DFT results

When LaMnSbO6 in P312 (at 6 GPa) is calculated with HSE06 hybrid DFT (remark: doubtful), the hole effective mass (harmonic mean over directions) is 2.696 m_0.
We ran r2SCAN meta-GGA on LaCu$_4$Sn$_2$ in #140 and found that its DOS within ~0.4 eV of E$_F$ is 0.275 states/eV per atom, its isotropic shear modulus μ (Hill approximation) is 38.79 GPa, its E$_{Hill}$ is 102.9 GPa, its elastic stiffness coefficient c$_{11}$ is 158.1 GPa, its elastic stiffness coefficient c$_{12}$ is 65.75 GPa and its elastic stiffness coefficient c$_{13}$ is 56.06 GPa.
When AuCdAlTe$_3$ in #8 is calculated with vdW-DF-cx, the ΔE$_f$ is -0.17 eV per atom.
We ran LAK on Ba$_2$SrGaO in #123 and found that its DOS within ~0.2 eV of E$_F$ is 0.664 states/eV per atom.
We ran r2SCAN meta-GGA on Ti$_4$SnC$_2$Se in #187 and found that its cell volume per atom is 14.2 A^3/atom.
We ran PET-OMat-S (machine-learned potential) on CoAuAgIn in I-4m2 (at 1.5 GPa) and found that its cell volume per atom is 16.7 A^3/atom.
We ran TASK on Sc$_4$Fe in #87 (uniaxially strained by +3% along [001]) and found that its calculated electronic band gap is 0.00 eV.
When Ba$_2$SnTe$_3$ in #15 (P = 3 GPa) is calculated with HSE06 hybrid DFT, the distance from Sn to its farthest first-shell neighbor is 3.213 Å and the relative volume change is -8.040 %.
We ran HSE06 hybrid DFT on GaAlBi$_2$ in #8 (remark: doubtful: it includes the strain energy of another functional's geometry) and found that its total energy with respect to the I$\bar{4}$2d-ordered phase is -2.866 meV atom⁻¹.
We ran r2SCAN meta-GGA on Sr$_2$BiTaO$_6$ in #38 and found that its average electron effective mass is 0.90 m_0.
When CdTiTeO6 in P-31m is calculated with r2SCAN meta-GGA, the cell volume per atom is 12.9 A^3/atom.
We ran DFT (PBEsol) on UPdGa in #189 and found that its total magnetic moment per atom is 0.70 μ_B/atom.